{"compound": "InGaZnO4 (amorphous, low density, 5.53 g/cm³)", "system": "In atom (bonded to 5 O and 1 H; to 5 O without the defect; 1.92 Å from the defect) at an O vacancy holding one H (charge +1; as H on metal; the missing O was bonded to 2 In and 1 Ga; nearest metals Ga at 2.0 Å, In at 2.1 Å, In at 2.7 Å, Ga at 3.0 Å and Zn at 3.3 Å)", "method": "HSE06 on r2SCAN geometries", "remark": "such values missed their lab check, which had only other elements; a learned potential made the glass", "¹¹⁵In NQCC (C_Q) [MHz]": 204}
{"compound": "amorphous In-Ga-Zn-O (In:Ga:Zn = 5:1:3)", "system": "Zn atom (bonded to 3 O; to 4 O without the defect; 2.25 Å from the defect) at an O vacancy (charge 0; the missing O was bonded to 3 In; nearest metals In at 2.0 Å, Zn at 2.2 Å, In at 2.4 Å, In at 2.5 Å and In at 2.9 Å)", "method": "r²SCAN", "remark": "such values missed their lab check; a learned potential made the glass; the structure isn't a minimum in HSE06; it may ionize in a larger cell", "⁶⁷Zn quadrupolar coupling constant C_Q [MHz]": -23.5, "quadrupole asymmetry parameter η": 0.54}
{"compound": "non-crystalline LaAlO3", "system": "reaction La-O + NH3 → La-NH2 + H-O of one molecule with one La-O bond, reaction at one typical 2.33 Å bond, where the attacked La has 7 O ligands and the departing O binds 1 Al and 2 La at 98° and 131° to that bond", "method": "transition-state theory on r2SCAN+rVV10", "remark": "not checked against measurements; a learned potential made the glass; other bonds change too; may be several orders of magnitude too high; the search is unsure in glasses with a metal; no tunnelling or back reaction", "base-10 logarithm of the unimolecular rate constant in s⁻¹ for reaction of the pre-reactive complex at 25 °C": 10.5, "log₁₀ k_eff (effective rate per bond in s⁻¹, equilibrium with 1 bar gas, 25 °C)": -23.8}
{"compound": "(3-aminopropyl)triethoxysilane adsorbed on amorphous SiO2 with 4.1 F per nm²", "system": "coverage 0.69 per nm², intact", "method": "rev-vdW-DF2//r2SCAN+rVV10", "remark": "not checked against measurements; one small patch, and a learned potential made the glass; the surface is metastable, as it has a lower form", "adsorption energy, defined as E(adsorbate/surface) − E(surface) − E(free adsorbate) [eV]": -1.11}
{"compound": "the gas-phase protolysis MoBr4 + HI → MoBr3I + HBr", "method": "transition-state theory with Eckart tunneling on ωB97M-V//ωB97X-D3(BJ)", "remark": "this method missed its lab check on rates", "log10 of the reaction efficiency k/k_coll at 100 °C in the high-pressure limit": -11.8, "log10 of the reaction efficiency k/k_coll at 200 °C in the high-pressure limit": -10.0, "log10 of the reaction efficiency k/k_coll at 300 °C in the high-pressure limit": -8.8, "log10 of the reaction efficiency k/k_coll at 400 °C in the high-pressure limit": -8.0}
{"compound": "m-zirconia", "system": "Si atom occupying an O lattice site, Wyckoff 4e, neighbour shell 3 × Zr + 1 × O, d_avg = 2.21 Å", "method": "DD-RSH-CAM", "Si–O nearest-neighbour bond length for charge +6 [Å]": 1.60, "Si displacement from the ideal lattice site, charge state +6 [Å]": 2.47, "Si–O nearest-neighbour bond length for charge +4 [Å]": 1.65, "Si displacement from the ideal lattice site, charge state +4 [Å]": 1.33, "Si–O nearest-neighbour bond length for charge +2 [Å]": 1.69, "Si displacement from the ideal lattice site, charge state +2 [Å]": 1.43}
{"compound": "Fe substitutional at the Mo site of freestanding single-layer 2H-MoSe2", "method": "r2SCAN+rVV10 with spin–orbit coupling", "remark": "such values missed their lab check", "(0/-1) thermodynamic transition level above the valence band edge [eV]": 1.04, "(0/-1) thermodynamic transition level below the conduction band edge [eV]": 0.43, "ε(0/-1) − E_vac [eV]": -4.45, "(-1/-2) thermodynamic transition level above the valence band edge [eV]": 1.92, "(-1/-2) thermodynamic transition level below the conduction band edge [eV]": -0.46, "ε(-1/-2) − E_vac [eV]": -3.56}
{"compound": "HfO2(-111) (monoclinic, hydroxylated, 2.3 terminal OH nm⁻² + 2.3 bridging OH nm⁻²)", "system": "surface O atom (bonded to Hf, and to Hf of the adsorbate; accepting an H bond from O; level with the adsorbate-free surface's top heavy atom) beside the adsorbed product of the step O-H* + HfCp(NMe2)3 → O-Hf(NMe2)3* + CpH, surface concentration Γ = 0.76 nm⁻²", "method": "PBEsol ΔSCF on r2SCAN+rVV10 geometries", "remark": "its lab check passed, but had no case like this; the product may have lower forms", "O 1s core-electron binding energy (CEBE) from the adsorbate-free substrate's vacuum level on a scale anchored to one measured line [eV]": 535.13, "ΔE_B(O 1s) relative to the substrate line [eV]": -0.22}
{"compound": "O vacancy near the HfO2/SiO2/Si0.5Ge0.5(001) interface (Si0.5Ge0.5 strained to Si)", "system": "0.3 Å into the Si0.5Ge0.5 from interface 1, the upper (001) face of Si0.5Ge0.5 against SiO2, total charge 0, reaction: Si-Si + H2 → Si-H + H-Si", "method": "r²SCAN", "remark": "one path at one site in one model; not checked against measurements", "relative energy of the initial state (zero: separated neutral site and H2 gas molecule) [eV]": -0.25, "energy of the transition state with respect to the neutral site plus free H2 [eV]": 2.12, "final-state energy relative to the isolated neutral site and gas-phase H2 [eV]": 0.62}
{"compound": "single Rh adatom on Si(100)-(2×1), with one NH2 and one H on each dimer, and every NH2 on the same side of the row", "system": "with any surface reaction taken into account", "method": "r2SCAN+rVV10", "remark": "this method missed its lab check; may include a change of the surface itself; an atom lies within the surface; it reacts with the surface, and a lower structure may well be missing", "atomic binding energy to the surface, referenced to the atom in vacuum (positive if bound) [eV]": 4.89}
{"compound": "clean ruthenium (0001) versus OH-terminated amorphous HfO2 (6.7 OH/nm²)", "system": "initial uptake of tetrakis(dimethylamido)hafnium after the inhibitor butylamine (100 Pa; a full layer wherever it stays), precursor partial pressure 10 Pa", "method": "transition-state theory on optB88-vdW//r2SCAN+rVV10 (no better than guessing on published processes)", "remark": "r2SCAN+rVV10 missed its lab check on sticking probabilities; first steps on ideal surfaces, not a film's selectivity; one patch of a glass that a learned potential made; this approach missed its lab check on selectivity; uptake on Ru(0001) may be too high", "log10 of the ratio of the uptake rate on Ru(0001) to that on HfO2 at 150 °C": -8.4}
{"compound": "bare molybdenum(110)", "system": "bis(acetylacetonato)dioxomolybdenum adsorbed on a full inhibitor layer of acetylacetone (enol) (bound by Hacac → C5H7O2* + ½ H2; 3.3 per nm²), less one molecule per cell,, A = 1.54 nm² per cell", "method": "transition-state theory on rev-vdW-DF2//r2SCAN+rVV10", "remark": "not checked against measurements; the inhibitors move aside, over an unknown barrier; with estimated vibrations", "k_B T² d ln k_des/dT for molecular desorption at 250 °C [eV]": 2.25, "log10 of the molecular desorption rate constant in s⁻¹ at 150 °C": -4.7, "log10 of the molecular desorption rate constant in s⁻¹ at 250 °C": 0.5, "log10 of the molecular desorption rate constant in s⁻¹ at 350 °C": 4.0}
{"compound": "Si–O bond-breaking reaction of the SiO2 model cluster Si(OH)3-OSi(OH)3 with HF and AcOH in water", "system": "3 extra explicit H2O, [preassociated etchant] = 1 M, associative mechanism", "method": "ωB97M-V/C-PCM//B3LYP-D4", "remark": "this method missed its lab check", "ΔG of the reactant complex vs. separated reactants (25 °C) [kJ mol⁻¹]": 13.8, "Gibbs free energy of the first transition state (Si-F bond formation) relative to the separated reactants at 25 °C [kJ mol⁻¹]": 58.4, "ΔG(INT1, adduct) at 25 °C relative to separated reactants [kJ mol⁻¹]": 34.2, "ΔG of TS2 vs. separated reactants (H transfer, 25 °C) [kJ mol⁻¹]": 37.6, "G(INT2, adduct) − G(separated reactants) at 25 °C [kJ mol⁻¹]": 30.7, "ΔG(separated reactants → Si-O cleavage TS3) at 25 °C [kJ mol⁻¹]": 42.9}
{"compound": "interstitial hydrogen in amorphous indium gallium oxide (In:Ga = 1:2)", "system": "S7 (180-atom structural model)", "method": "r2SCAN + transition-state theory", "remark": "a learned potential made the glass; the activation energy is too high, to judge by measurements", "log10 of the defect diffusion coefficient in cm²/s for charge state +1 at 100 °C": -18.7, "log10 of the defect diffusion coefficient in cm²/s for charge state +1 at 200 °C": -15.2, "log10 of the defect diffusion coefficient in cm²/s for charge state +1 at 300 °C": -12.9, "log10 of the defect diffusion coefficient in cm²/s for charge state +1 at 400 °C": -11.3}
{"compound": "C at the symmetric [1-100] tilt grain boundary with (11-24) boundary plane in hcp Ru", "system": "area per solute atom of 0.65 nm²", "method": "GGA-PBEsol", "remark": "only its sign in r2SCAN was checked against measurements", "Rice-Wang ΔW_sep per solute, no solute migration to a better surface site after cleavage (< 0 embrittling) [eV]": -0.24}
{"compound": "gaseous AlH(NMe2)2", "system": "name: bis(dimethylamido)hydridoaluminium", "method": "ωB97X-D3(BJ)", "Hirshfeld charge of the aluminum atom [e]": 0.53, "charge from Hirshfeld population analysis on the lone H bound to the central Al [e]": -0.16, "Hirshfeld charge on each NMe2 ligand [e]": -0.18}